Simulation summary

At the BLYP level, CuCr4VS8 (space group F-43m) (remark: not the ground state) shows a magnetization M of 0.7 Bohr magnetons per atom.